DFT results

crystal & system & functional & remark & result \\
\hline
amorphous InGaZnO4 (cooled at 270 K/ps) & O vacancy holding one H (charge 0; as H on metal; the missing O was bonded to 2 In and 1 Ga; nearest metals In at 2.0 Å, Zn at 2.2 Å, Zn at 2.6 Å, Zn at 2.7 Å and Ga at 2.9 Å) & r2SCAN & not checked against measurements; a learned potential made the glass; it may ionize in a larger cell & standard deviation σ of the entire In, Ga and H hyperfine pattern in ESR 613.4 mT; root-mean-square width of the entire electron spin resonance spectrum arising from indium, gallium and hydrogen hyperfine interactions (neglecting the nucleus that broadens it most) 15.2 mT; PR_spin (fraction of cell, ≈170 atoms) 0.031 \\
amorphous In-Ga-Zn-O (In:Ga:Zn = 4:2:3) & O vacancy holding one H (charge 0; as H on metal; the missing O was bonded to 2 In and 1 Zn; nearest metals In at 1.8 Å, Zn at 2.0 Å, In at 2.2 Å, In at 3.5 Å and Ga at 3.5 Å) & r2SCAN & not checked against measurements; a learned potential made the glass; it may ionize in a larger cell; this form is never the stable one in HSE06 & standard deviation σ of the entire In, Ga and H hyperfine pattern in ESR 279.0 mT; root-mean-square width of the entire electron spin resonance spectrum arising from indium, gallium and hydrogen hyperfine interactions (neglecting the nucleus that broadens it most) 132.7 mT; PR_spin (fraction of cell, ≈170 atoms) 0.053 \\
amorphous Ga-Zn mixed oxide with a molar Ga-to-Zn ratio of 1:1 & O vacancy (charge +1; the missing O was bonded to 2 Ga and 1 Zn; nearest metals Ga at 1.9 Å, Zn at 1.9 Å, Ga at 2.5 Å, Zn at 3.0 Å and Ga at 3.4 Å) & LAK on r²SCAN geometries & not checked against measurements; a learned potential made the glass; this form is never the stable one in HSE06 & standard deviation σ of the entire In, Ga and H hyperfine pattern in ESR 70.8 mT; root-mean-square width of the entire electron spin resonance spectrum arising from indium, gallium and hydrogen hyperfine interactions (neglecting the nucleus that broadens it most) 1.1 mT; PR_spin (fraction of cell, ≈160 atoms) 0.043 \\
amorphous In-Zn mixed oxide with a molar In-to-Zn ratio of 1:3 & interstitial H (charge 0; with a neutral H atom or a hole on O) & HSE06 on r²SCAN geometries & not checked against measurements; a learned potential made the glass; such forms are almost never the stable ones; some sites aren't minima in HSE06; most sites ionize in HSE06 & square root of the second central moment of the full In, Ga and H EPR hyperfine pattern (mean over 11 sites) 17.2 mT; narrowest overall EPR linewidth (standard deviation) from In, Ga and H hyperfine interactions across 11 sites 11.1 mT; second-moment width √M$_{2}$ of the whole EPR spectrum from In, Ga and H hyperfine couplings (highest of 11 sites) 23.1 mT; 1σ variation in the total rms hyperfine broadening of the ESR spectrum by In, Ga and H nuclei over 11 sites 3.3 mT \\
amorphous In-Zn mixed oxide with a molar In-to-Zn ratio of 2:1 & O vacancy holding one H (charge 0; with one electron trapped on metals) & r2SCAN & not checked against measurements; a learned potential made the glass; such forms are almost never the stable ones; most sites may ionize in a larger cell; some sites aren't minima in HSE06 & square root of the second central moment of the full In, Ga and H EPR hyperfine pattern (mean over 4 sites) 326.9 mT; narrowest overall EPR linewidth (standard deviation) from In, Ga and H hyperfine interactions across 4 sites 242.0 mT; second-moment width √M$_{2}$ of the whole EPR spectrum from In, Ga and H hyperfine couplings (highest of 4 sites) 458.9 mT; 1σ variation in the total rms hyperfine broadening of the ESR spectrum by In, Ga and H nuclei over 4 sites 98.9 mT \\
amorphous In-Ga-Zn oxide (In:Ga:Zn = 2:1:2) & O vacancy (charge +1; the missing O was bonded to 2 In, 1 Ga and 1 Zn; nearest metals Zn at 1.9 Å, In at 2.2 Å, Ga at 2.4 Å, In at 2.6 Å and Zn at 3.1 Å) & LAK on r²SCAN geometries & not checked against measurements; a learned potential made the glass; it may ionize in a larger cell; this form is never the stable one in HSE06 & standard deviation σ of the entire In, Ga and H hyperfine pattern in ESR 56.3 mT; root-mean-square width of the entire electron spin resonance spectrum arising from indium, gallium and hydrogen hyperfine interactions (neglecting the nucleus that broadens it most) 31.2 mT; PR_spin (fraction of cell, ≈160 atoms) 0.074 \\
amorphous In-Ga-Zn-O (In:Ga:Zn = 4:1:1) & O vacancy holding one H (charge 0; as H on metal; the missing O was bonded to 3 In and 1 Ga; nearest metals In at 2.1 Å, In at 2.4 Å, Ga at 2.6 Å, In at 3.0 Å and In at 3.0 Å) & LAK on r²SCAN geometries & not checked against measurements; a learned potential made the glass; this form is never the stable one in HSE06 & standard deviation σ of the entire In, Ga and H hyperfine pattern in ESR 81.6 mT; root-mean-square width of the entire electron spin resonance spectrum arising from indium, gallium and hydrogen hyperfine interactions (neglecting the nucleus that broadens it most) 30.8 mT; PR_spin (fraction of cell, ≈170 atoms) 0.038 \\
amorphous In-Zn mixed oxide with a molar In-to-Zn ratio of 1:2 & interstitial H (charge 0; with a neutral H atom or a hole on O) & LAK on r²SCAN geometries & not checked against measurements; a learned potential made the glass; such forms are almost never the stable ones; some sites aren't minima in HSE06; most sites ionize in HSE06 & square root of the second central moment of the full In, Ga and H EPR hyperfine pattern (mean over 12 sites) 17.2 mT; narrowest overall EPR linewidth (standard deviation) from In, Ga and H hyperfine interactions across 12 sites 10.7 mT; second-moment width √M$_{2}$ of the whole EPR spectrum from In, Ga and H hyperfine couplings (highest of 12 sites) 25.7 mT; 1σ variation in the total rms hyperfine broadening of the ESR spectrum by In, Ga and H nuclei over 12 sites 4.5 mT \\
amorphous In-Ga-Zn oxide (In:Ga:Zn = 5:1:3) & interstitial H (charge 0; as H on metal; nearest metals Zn at 1.7 Å, In at 2.7 Å, In at 2.9 Å, Zn at 2.9 Å and In at 3.5 Å) & r2SCAN & not checked against measurements; a learned potential made the glass; the structure isn't a minimum in HSE06; this form is never the stable one in HSE06 & standard deviation σ of the entire In, Ga and H hyperfine pattern in ESR 20.4 mT; root-mean-square width of the entire electron spin resonance spectrum arising from indium, gallium and hydrogen hyperfine interactions (neglecting the nucleus that broadens it most) 9.9 mT; PR_spin (fraction of cell, ≈170 atoms) 0.033 \\
amorphous In-Ga-Zn oxide (In:Ga:Zn = 1:2:1) & interstitial H (charge 0; as H on metal; nearest metals Ga at 1.7 Å, Ga at 2.7 Å, In at 2.9 Å, Ga at 3.0 Å and Ga at 3.1 Å) & LAK on r²SCAN geometries & not checked against measurements; a learned potential made the glass; this form is never the stable one in HSE06 & standard deviation σ of the entire In, Ga and H hyperfine pattern in ESR 21.1 mT; root-mean-square width of the entire electron spin resonance spectrum arising from indium, gallium and hydrogen hyperfine interactions (neglecting the nucleus that broadens it most) 12.8 mT; PR_spin (fraction of cell, ≈170 atoms) 0.030 \\
amorphous In-Ga-Zn-O (In:Ga:Zn = 1:1:4) & interstitial H (charge 0; as H on metal; nearest metals Zn at 1.8 Å, Zn at 1.9 Å, Zn at 2.9 Å, Zn at 2.9 Å and Ga at 3.2 Å) & HSE06 on r²SCAN geometries & not checked against measurements; a learned potential made the glass; this form is never the stable one in HSE06 & standard deviation σ of the entire In, Ga and H hyperfine pattern in ESR 15.7 mT; root-mean-square width of the entire electron spin resonance spectrum arising from indium, gallium and hydrogen hyperfine interactions (neglecting the nucleus that broadens it most) 1.2 mT; PR_spin (fraction of cell, ≈160 atoms) 0.026 \\
amorphous Ga-Zn mixed oxide with a molar Ga-to-Zn ratio of 5:1 & O vacancy (charge +1; the missing O was bonded to 3 Ga; nearest metals Ga at 1.8 Å, Ga at 2.1 Å, Ga at 2.6 Å, Ga at 3.1 Å and Ga at 3.1 Å) & HSE06 on r²SCAN geometries & not checked against measurements; a learned potential made the glass; this form is never the stable one in HSE06 & standard deviation σ of the entire In, Ga and H hyperfine pattern in ESR 176.2 mT; root-mean-square width of the entire electron spin resonance spectrum arising from indium, gallium and hydrogen hyperfine interactions (neglecting the nucleus that broadens it most) 3.5 mT; PR_spin (fraction of cell, ≈170 atoms) 0.017 \\
amorphous In-Ga-Zn oxide (In:Ga:Zn = 1:4:1) & O vacancy (charge +1; the missing O was bonded to 1 Ga and 2 Zn; nearest metals Ga at 1.8 Å, Zn at 2.0 Å, Zn at 2.3 Å, Ga at 3.2 Å and Ga at 3.5 Å) & LAK on r²SCAN geometries & not checked against measurements; a learned potential made the glass; this form is never the stable one in HSE06 & standard deviation σ of the entire In, Ga and H hyperfine pattern in ESR 80.1 mT; root-mean-square width of the entire electron spin resonance spectrum arising from indium, gallium and hydrogen hyperfine interactions (neglecting the nucleus that broadens it most) 18.2 mT; PR_spin (fraction of cell, ≈170 atoms) 0.039 \\
amorphous In-Ga-Zn-O (In:Ga:Zn = 1:3:6) & interstitial H (charge 0; as H on metal; nearest metals Ga at 1.8 Å, Ga at 2.5 Å, Zn at 2.7 Å, Zn at 3.1 Å and Zn at 3.3 Å) & LAK on r²SCAN geometries & not checked against measurements; a learned potential made the glass; this form is never the stable one in HSE06 & standard deviation σ of the entire In, Ga and H hyperfine pattern in ESR 19.5 mT; root-mean-square width of the entire electron spin resonance spectrum arising from indium, gallium and hydrogen hyperfine interactions (neglecting the nucleus that broadens it most) 11.9 mT; PR_spin (fraction of cell, ≈150 atoms) 0.046 \\
amorphous Ga-Zn mixed oxide with a molar Ga-to-Zn ratio of 2:1 & O vacancy holding one H (charge 0; with one electron trapped on metals) & r2SCAN & not checked against measurements; a learned potential made the glass; such forms are almost never the stable ones; some sites may ionize in a larger cell & square root of the second central moment of the full In, Ga and H EPR hyperfine pattern (mean over 14 sites) 88.9 mT; narrowest overall EPR linewidth (standard deviation) from In, Ga and H hyperfine interactions across 14 sites 42.4 mT; second-moment width √M$_{2}$ of the whole EPR spectrum from In, Ga and H hyperfine couplings (highest of 14 sites) 148.0 mT; 1σ variation in the total rms hyperfine broadening of the ESR spectrum by In, Ga and H nuclei over 14 sites 33.4 mT \\
amorphous In-Zn oxide (In:Zn = 5:1) & O vacancy (charge +1; the missing O was bonded to 3 In; nearest metals In at 2.1 Å, In at 2.5 Å, In at 2.6 Å, In at 3.1 Å and In at 3.3 Å) & r2SCAN & not checked against measurements; a learned potential made the glass; it may ionize in a larger cell; this form is never the stable one in HSE06 & standard deviation σ of the entire In, Ga and H hyperfine pattern in ESR 355.2 mT; root-mean-square width of the entire electron spin resonance spectrum arising from indium, gallium and hydrogen hyperfine interactions (neglecting the nucleus that broadens it most) 47.4 mT; PR_spin (fraction of cell, ≈170 atoms) 0.062 \\